Computed values

(010)-oriented ZnFe5 surface [No. 65], d_slab = 11.8 Å / PBEsol / surface formation energy 2.98 J/m^2
Co4HfAs2 [No. 136] / PBEsol / electronic density of states near the Fermi level (within about 0.4 eV) 1.062 states/eV per atom / spin polarization near EF -18.42 % / maximum local spin moment 0.594 μ_B
sphalerite zinc telluride, Cl substitutional on Te (Cl_{Te}), x_Cl = 6.25% / BEEF-vdW / computed maximum gap around the Fermi energy 1.093 eV / computed electronic gap between occupied and empty levels 0.000 eV; vs measured: undoped ZnTe (cubic, F-43m): band gap = 2.26 eV (300 K)
Sn2In7 [No. 162] / r2SCAN+SOC (remark: doubtful) / electronic density of states near the Fermi level (within about 0.4 eV) 0.454 states/eV per atom
Sn3GaAl2Ag2Ba2 [No. 5] / PBEsol / computed E_gap 0.00 eV
SrCaSiO4 (calcium strontium orthosilicate) [No. 11], neutral Si vacancy (V_{Si}), 28-atom supercell / M06-SX / computed maximum gap around the Fermi energy 5.043 eV / computed electronic gap between occupied and empty levels 5.043 eV
(110)-oriented PdMoHf4 surface [No. 123], d_slab = 11.7 Å / HSEsol / computed E_gap 0.00 eV
(001)-oriented CuSr2P2O8 surface [No. 12], d_slab = 12.6 Å / HSE06 (remark: not the ground state) / VBM depth below vacuum 7.11 eV
Y8As3Te4Se [No. 166], neutral Te vacancy (V_{Te}) (site 2 of 2), 32-atom supercell / HISS / electronic density of states near the Fermi level (within about 0.4 eV) 0.341 states/eV per atom
(11-20)-oriented B2PSb surface [No. 160], d_slab = 5.2 Å / PBEsol / computed E_gap 0.00 eV
Cu2SiSSe2 [No. 36] / PET-OMAD-S (machine-learned potential) / enthalpy of formation -0.34 eV atom⁻¹
W3NbS7Se [No. 8], Sb substitutional on S (Sb_{S}) (site 4 of 7), 1/14 substitution / r2SCAN+D3(BJ) / lattice constant a 26.07 angstrom / b-axis length 3.229 angstrom / c 5.569 angstrom / mean dopant-site bond length (CN = 3) 2.817 angstrom / change in average atomic volume 2.911 %